Computed values

an isolated pair of neutral In and Sn atoms, lowest electronic state found, relative to the separate atoms by scalar-relativistic r2SCAN (remark: not checked against measurements) -> pair potential V(r) at r = 0.35 Å 9171.1 eV, pair potential V(r) at r = 0.4 Å 6367.1 eV, pair potential V(r) at r = 0.45 Å 4626.1 eV, pair potential V(r) at r = 0.5 Å 3447.1 eV, pair potential V(r) at r = 0.6 Å 1961.4 eV, pair potential V(r) at r = 0.7 Å 1133.8 eV
R3c Li₀.₈₄₁Na₀.₁₅₉NbO₃ with a 180° domain wall on (112̄0), the Y wall, one random arrangement of 220 sites by r2SCAN on r2SCAN+rVV10 geometries (remark: not checked against measurements) -> wall energy 167 mJ/m², average domain wall migration barrier per unit area for a one-step advance of a flat wall 31 mJ/m²